harmonic transition-state theory on r²SCAN+rVV10//rev-vdW-DF2 gives MoO$_2$Br* dissociation to MoO$_2$* + Br* at the (110) surface of molybdenum (remark: the same calculation in rev-vdW-DF2 missed its lab check on barriers; an earlier saddle may be higher) a log10(k$_f$/s⁻¹) at 200 °C of 8.3, a log10(k$_f$/s⁻¹) at 300 °C of 9.0, a log10(k$_f$/s⁻¹) at 400 °C of 9.5 and a log10 k$_b$ (s⁻¹ per site, unit coverages) at 300 °C of 4.7.
harmonic transition-state theory on RPBE//rev-vdW-DF2 predicts that CH$_2$CCO* → CH$_2$C* + CO* on Rh(111) has a log10(k$_f$/s⁻¹) at 200 °C of 11.1, a log10(k$_f$/s⁻¹) at 300 °C of 11.4, a log10(k$_f$/s⁻¹) at 400 °C of 11.7, a log10 k$_b$ (s⁻¹ per site, unit coverages) at 300 °C of 1.0 and a log10 of the reaction probability per incident gas molecule at 300 °C of 0.0.